Computed values

1. AlCr7O12 (space group R-3): r2SCAN+U shear modulus G 124 GPa, elastic modulus (E) 317 GPa
2. Ta6Co6Si (space group R-3m): DFT (PBEsol) shear modulus G 131 GPa, elastic modulus (E) 335 GPa
3. Fe5Co2Al7 (space group C2/m): DFT (r2SCAN) shear modulus G 100 GPa, elastic modulus (E) 245 GPa
4. Fe8Rh3Pd (space group P4/mmm): DFT (r2SCAN) shear modulus G 77 GPa, elastic modulus (E) 204 GPa